Computed values

TASK on r2SCAN geometries run on carbon-doped SiGe (F-43m) with a dopant concentration of 7.3×10²⁰ atoms/cm³ (3.12% of the silicon replaced), non-SOC calculation, ordered alloy host at its undoped r2SCAN lattice constants, periodic neutral impurity array (remark: not checked against measurements) finished: ΔEC on doping, lowest sublevel of the split edge = -0.016 eV, spectral weight of the lowest level formed by splitting of the conduction band edge Ec = 90 %, doping-induced energy shift of the second level from the bottom of the split CB edge manifold = 0.421 eV, spectral weight of the second-lowest sublevel of the split CBM = 7 %
LAK on r2SCAN geometries run on oxygen-doped GaAs (F-43m) with a dopant concentration of 3.4×10²⁰ atoms/cm³ (1.56% of the arsenic replaced), periodic dopants in the neutral charge state, lattice vectors of the r2SCAN-relaxed undoped host, spin-orbit effects omitted (remark: not checked against measurements; the conduction band edge is ill-defined) finished: ΔEC on doping, lowest sublevel of the split edge = -0.979 eV, spectral weight of the lowest level formed by splitting of the conduction band edge Ec = 22 %, doping-induced energy shift of the second level from the bottom of the split CB edge manifold = 0.121 eV, spectral weight of the second-lowest sublevel of the split CBM = 67 %
HSE06 on r2SCAN+rVV10 geometries run on 2H-MoSe2 (space group P63/mmc) doped with 2.0×10²¹ cm⁻³ tantalum occupying 12.5% of the molybdenum sites, non-SOC calculation, bulk layered phase, ordered array of charge-neutral dopants, undoped lattice constants from r2SCAN+rVV10 (remark: not checked against measurements) finished: doping-induced energy shift of the lowest sublevel of the split minority-spin conduction band minimum = 0.082 eV, spectral weight of the lowest minority-spin CBM-derived level = 77 %, doping-induced conduction-band-edge shift ΔEc for the second-lowest split component (minority spin) = 0.229 eV, spectral weight of the 2nd-lowest sublevel of the split CB edge for minority spin = 15 %
TASK on r2SCAN geometries run on SiC (polytype 4H, P63mc) with 7.6×10²⁰ cm⁻³ of N impurities at 1.56% occupancy of the Si sublattice, r2SCAN cell dimensions of the dopant-free crystal, periodic neutral dopants, k site 4-fold coordinated by C, local point group m, spin-orbit effects excluded (remark: not checked against measurements; another form is close in energy, and other methods may prefer it) finished: doping-induced shift of the lowest sublevel of the split conduction band edge (majority spin) = -0.139 eV, spectral weight (lowest level of the split CB edge, majority spin) = 21 %, doping-induced shift of the second-lowest sublevel of the split conduction band edge (majority spin) = 0.043 eV, spectral weight of the second-lowest level into which the conduction band edge splits (majority spin) = 64 %, shift on doping of the third-lowest level into which the conduction band edge splits (majority spin) = 0.177 eV, spectral weight of the third-lowest level into which the conduction band edge splits (majority spin) = 8 %
TASK on r2SCAN geometries run on oxygen-doped InAs (F-43m) with a dopant concentration of 2.8×10²⁰ atoms/cm³ (1.56% of the arsenic replaced), ordered neutral dopants, r2SCAN+rVV10 lattice parameters of the pristine host, spin-orbit coupling neglected (remark: not checked against measurements; its carriers are neither clearly free nor bound; the conduction band edge is ill-defined) finished: ΔEC on doping, lowest sublevel of the split edge = -0.437 eV, spectral weight of the lowest level formed by splitting of the conduction band edge Ec = 61 %, doping-induced energy shift of the second level from the bottom of the split CB edge manifold = 0.497 eV, spectral weight of the second-lowest sublevel of the split CBM = 36 %
HSE06 on r2SCAN geometries run on 3C-SiC (F-43m) containing 1.5×10²¹ cm⁻³ of substitutional N_C (3.12% of the C sublattice), periodic dopants in the neutral charge state, lattice vectors of the r2SCAN-relaxed undoped host, spin-orbit effects omitted (remark: not checked against measurements) finished: ΔEC on doping, lowest sublevel of the split edge = -0.257 eV, spectral weight of the lowest level formed by splitting of the conduction band edge Ec = 33 %, doping-induced energy shift of the second level from the bottom of the split CB edge manifold = -0.021 eV, spectral weight of the second-lowest sublevel of the split CBM = 67 %
TASK on r2SCAN+rVV10 geometries run on Br-doped 2H-WS2 (P63/mmc) with 1.56% of S sites substituted (5.7×10²⁰ cm⁻³), non-SOC calculation, bulk layered phase, ordered array of charge-neutral dopants, undoped lattice constants from r2SCAN+rVV10 (remark: not checked against measurements; its carriers are neither clearly free nor bound; the conduction band edge is ill-defined) finished: doping-induced shift of the lowest sublevel of the split conduction band edge (majority spin) = -0.258 eV, spectral weight (lowest level of the split CB edge, majority spin) = 19 %, doping-induced shift of the second-lowest sublevel of the split conduction band edge (majority spin) = -0.109 eV, spectral weight of the second-lowest level into which the conduction band edge splits (majority spin) = 29 %, shift on doping of the third-lowest level into which the conduction band edge splits (majority spin) = -0.065 eV, spectral weight of the third-lowest level into which the conduction band edge splits (majority spin) = 23 %
LAK on r2SCAN geometries run on ZnO (P63mc) with Sn on 2.78% of the Zn sites (1.2×10²¹ cm⁻³), periodic array of neutral dopants, at the undoped r2SCAN lattice, no spin-orbit coupling (remark: not checked against measurements; the conduction band edge is ill-defined) finished: ΔEC on doping, lowest sublevel of the split edge = -0.463 eV, spectral weight of the lowest level formed by splitting of the conduction band edge Ec = 79 %, doping-induced energy shift of the second level from the bottom of the split CB edge manifold = 1.155 eV, spectral weight of the second-lowest sublevel of the split CBM = 20 %
TASK on r2SCAN geometries run on InGaZnO4 (R3m) with Sb on 11.1% of the Zn sites (1.4×10²¹ cm⁻³), crystal with Ga and Zn in separate layers, periodic array of neutral dopants, at the undoped r2SCAN lattice, no spin-orbit coupling (remark: not checked against measurements) finished: ΔEC on doping, lowest sublevel of the split edge = -1.647 eV, spectral weight of the lowest level formed by splitting of the conduction band edge Ec = 28 %, doping-induced energy shift of the second level from the bottom of the split CB edge manifold = 0.349 eV, spectral weight of the second-lowest sublevel of the split CBM = 70 %
HSE06 on r2SCAN geometries run on 4H-SiC (P63mc) with a substitutional Bi concentration of 3.0×10²¹/cm³ (6.25% of C lattice sites), periodic neutral impurity centers of 3m symmetry, hexagonal site with a first shell of 4 Si, pristine r2SCAN lattice vectors, non-SOC calculation (remark: not checked against measurements; another form is close in energy, and other methods may prefer it; the conduction band edge is ill-defined) finished: doping-induced energy shift of the lowest sublevel of the split minority-spin conduction band minimum = -3.333 eV, spectral weight of the lowest minority-spin CBM-derived level = 8 %, doping-induced conduction-band-edge shift ΔEc for the second-lowest split component (minority spin) = -0.412 eV, spectral weight of the 2nd-lowest sublevel of the split CB edge for minority spin = 16 %, shift on doping of the third-lowest level into which the conduction band edge splits (minority spin) = -0.366 eV, spectral weight of the third-lowest level into which the conduction band edge splits (minority spin) = 12 %
LAK on r2SCAN+rVV10 geometries run on 2H-WSe2 (space group P63/mmc) doped with 2.0×10²¹ cm⁻³ nitrogen occupying 6.25% of the selenium sites, non-SOC calculation, bulk layered phase, ordered array of charge-neutral dopants, undoped lattice constants from r2SCAN+rVV10 (remark: not checked against measurements; its carriers are neither clearly free nor bound) finished: ΔEC on doping, lowest sublevel of the split edge = 0.098 eV, spectral weight of the lowest level formed by splitting of the conduction band edge Ec = 44 %, doping-induced energy shift of the second level from the bottom of the split CB edge manifold = 0.272 eV, spectral weight of the second-lowest sublevel of the split CBM = 20 %, doping-induced shift of the third-lowest sublevel of the split conduction band edge = 0.353 eV, spectral weight of the third-lowest level into which the conduction band edge splits = 14 %
TASK on r2SCAN+rVV10 geometries run on N-doped 2H-MoSe2 (P63/mmc) with 1.56% of Se sites substituted (5.0×10²⁰ cm⁻³), non-SOC calculation, bulk layered phase, ordered array of charge-neutral dopants, undoped lattice constants from r2SCAN+rVV10 (remark: not checked against measurements; its carriers are neither clearly free nor bound) finished: doping-induced energy shift of the lowest sublevel of the split minority-spin conduction band minimum = -0.010 eV, spectral weight of the lowest minority-spin CBM-derived level = 17 %, doping-induced conduction-band-edge shift ΔEc for the second-lowest split component (minority spin) = 0.051 eV, spectral weight of the 2nd-lowest sublevel of the split CB edge for minority spin = 61 %, shift on doping of the third-lowest level into which the conduction band edge splits (minority spin) = 0.129 eV, spectral weight of the third-lowest level into which the conduction band edge splits (minority spin) = 15 %
LAK on r2SCAN geometries run on Sn-doped Ge (Fd-3m, 3.12 at.% substitutional Sn, 1.4×10²¹ cm⁻³), non-SOC calculation, ordered array of neutral impurities, host at its undoped r2SCAN lattice constants, conduction band edge defined at L (remark: not checked against measurements) finished: ΔEC on doping, lowest sublevel of the split edge = -0.011 eV, spectral weight of the lowest level formed by splitting of the conduction band edge Ec = 74 %, doping-induced energy shift of the second level from the bottom of the split CB edge manifold = 0.186 eV, spectral weight of the second-lowest sublevel of the split CBM = 23 %
LAK on r2SCAN geometries run on carbon-doped GaAs (F-43m) with a dopant concentration of 8.1×10²⁰ atoms/cm³ (3.7% of the arsenic replaced), periodic dopants in the neutral charge state, lattice vectors of the r2SCAN-relaxed undoped host, spin-orbit effects omitted (remark: not checked against measurements) finished: ΔEC on doping, lowest sublevel of the split edge = -0.257 eV, spectral weight of the lowest level formed by splitting of the conduction band edge Ec = 69 %, doping-induced energy shift of the second level from the bottom of the split CB edge manifold = 0.310 eV, spectral weight of the second-lowest sublevel of the split CBM = 28 %
HSE06 on r2SCAN geometries run on SiC (polytype 4H, P63mc) with 7.6×10²⁰ cm⁻³ of As impurities at 1.56% occupancy of the C sublattice, periodic neutral impurity centers of 3m symmetry, hexagonal site with a first shell of 4 Si, pristine r2SCAN lattice vectors, non-SOC calculation (remark: not checked against measurements; another form is close in energy, and other methods may prefer it) finished: ΔEC on doping, lowest sublevel of the split edge = -0.312 eV, spectral weight of the lowest level formed by splitting of the conduction band edge Ec = 25 %, doping-induced energy shift of the second level from the bottom of the split CB edge manifold = -0.014 eV, spectral weight of the second-lowest sublevel of the split CBM = 74 %